Computed values

At the r2SCAN level, a (010)-oriented surface of ordered Mg0.6Zn0.4O (#71) (4.3 Å film) shows a surface energy of 0.98 J/m2.

At the PBE+D3(BJ) level, a (0001)-oriented surface of Al2Li3 (#166) (4.7 Å film) (remark: doubtful: it includes the strain energy of another functional's geometry) shows a surface energy of 1.03 J/m2.

According to SevenNet-l3i5 (machine-learned potential), a (10-10)-oriented surface of TaBaS3 (#194) (5.9 Å film) has a surface energy of 0.16 J/m2.

According to AM05, the (100) surface of PtCu5 (C2/m) (20.9 Å film) (remark: doubtful: it includes the strain energy of another functional's geometry) has a surface energy of 2.03 J/m2.

In the lab, TiO2 (rutile, P42/mnm) shows a mean surface energy of 2.2 J/m² (calorimetry). At the optB86b-vdW level, a (100)-oriented surface of rutile TiO2 (11.6 Å film) (remark: doubtful: it includes the strain energy of another functional's geometry) shows a surface energy of 1.06 J/m2.

At the PET-OMAD-S (machine-learned potential) level, a (010)-oriented surface of RuWO4 (#65) (3.4 Å film) shows a surface energy of 0.81 J/m2.

At the PET-OMat-S (machine-learned potential) level, a (10-10)-oriented surface of ordered W0.5Mo0.5C (#164) (5.1 Å film) shows a surface energy of 2.21 J/m2.

At the PBE level, the (010) surface of TaTiSi2 (Cmmm) (11.1 Å film) (remark: doubtful: it includes the strain energy of another functional's geometry) shows a surface energy of 1.31 J/m2.